First-principles data

Cd2HgTe3 (Imm2), (010) surface, 20.7 Å film; HSE06 hybrid DFT; electron affinity χ 4.17 eV
CrSeI (P21/m), S substituting for Se, 1 in 8; PBEsol+DMFT; largest long-lived d-shell local moment in the paramagnetic state 3.295 μB; largest instantaneous d-electron local moment 3.494 μB
Cu1 Y3 Zn2 (P4/mmm); r2SCAN+SOC (remark: doubtful: it includes the strain energy of another functional's geometry); E_f -0.35 eV atom⁻¹
HgZnSSe (R3m), (11-20) surface, 8.1 Å film; DFT-LDA; calculated E_gap 1.14 eV
Ac1 Cl1 O1(100) surface (P4/nmm), 10.5 Å thick layer; DFT (PBEsol); electron affinity χ 1.39 eV
Mn1 V4 W3(110) surface (P4/mmm), 6.4 Å thick layer; DFT-LDA; electronic DOS in a window of about ±0.2 eV centered on the Fermi energy 1.199 states/eV per atom
In1 Pd1 Ti1(10-10) surface (P63/mmc), 12.0 Å thick layer; DFT (PBEsol); electronic DOS in a window of about ±0.2 eV centered on the Fermi energy 1.020 states/eV per atom
cubic MgO2, point defect As(Mg), substituted fraction x = 1/16; r2SCAN+D3(BJ) (remark: doubtful: the cell's symmetry or starting geometry may have kept it from a lower structure); maximum site-projected spin moment 0.069 μB